Computed values

monoclinic Ba2CsF8Mo (P2/m, #10); r2SCAN+U; electron DOS mass mde 0.60 m₀; effective density of states at the conduction band edge at 300 K 1.2e+19 cm^-3; energy separation to the next conduction band of the same spin 0.26 eV; mh* (DOS) 18 m₀; effective density of states in the valence band at 300 K 2e+21 cm^-3; VB1–VB2 splitting in the spin channel of the VBM 0.13 eV
tetragonal GeMn3Pd12 (P4/mmm, #123); r2SCAN; average QTAIM charge of Mn 0.97 e; average QTAIM charge of Pd -0.28 e; average QTAIM charge of Ge 0.49 e
triclinic C6H12MgO14P2 (P-1, #2); HSE06; calculated E_gap 4.72 eV
tetragonal Cu4HfY (P4/mmm, #123); r2SCAN; Hf–Cu nearest-neighbor distance 2.62 Å; closest Cu–Cu contact distance 2.66 Å; Y–Cu nearest-neighbor distance 2.89 Å
triclinic Na2C6O4Br2·4H2O (P-1, #2); r2SCAN+rVV10; shear modulus 12.0 GPa; elastic modulus 31.4 GPa; Poisson's ratio σ 0.31; crystal density 2.41 g cm⁻³; inverse volume compressibility 23.9 GPa; AU 2.8
monoclinic Am2AuOP2 (C2/m, #12); HSE06; calculated E_gap 0.00 eV
tetragonal RhScZr2 (I4/mmm, #139); r2SCAN; N(EF) 1.17 per eV per atom
rhombohedral I6KLi2Sb (R-3, #148), 121Sb Mössbauer resonance; r2SCAN+rVV10; antimony isomer shift referenced to InSb -8.63 mm/s; Sb quadrupole coupling constant 0.18 mm/s; electric field gradient Vzz at Sb -0.42 ×10²¹ V/m²; antimony electric field gradient (EFG) asymmetry parameter 0.00
monoclinic AgBi2In8 (C2/m, #12); r2SCAN (remark: metallic, and in good metals electrons carry most of the heat); Pugh's ratio B/G 6.98; speed of longitudinal sound waves 2.32 km s⁻¹; transverse acoustic velocity 0.81 km s⁻¹; mean sound velocity vm 0.92 km s⁻¹; Debye temp. 90 K; κph,min 0.24 W/(m·K)
hexagonal PPtSr (P-6m2, #187); r2SCAN; bare Drude plasma energy 5.11 eV; minimum unscreened plasma energy over polarizations 1.52 eV; lowest plasmon energy 1.08 eV; onset of interband transitions 1.06 eV; width Δ(ħω) of the transparency band above the plasmon 0.00 eV; −Re(ε)/Im(ε) at a wavelength of 633 nm 1.0
cubic CeO8Th3 (Pm-3m, #221); r2SCAN; valence-band separation Ev1 − Ev2 0.00 eV
tetragonal Mg4Sc5 (I4/mmm, #139); r2SCAN; stiffness coefficient c11 111 GPa; stiffness coefficient c12 -2.2 GPa; stiffness coefficient c13 34.4 GPa; stiffness coefficient c33 74.4 GPa; stiffness coefficient c44 42.9 GPa; stiffness coefficient c66 8.7 GPa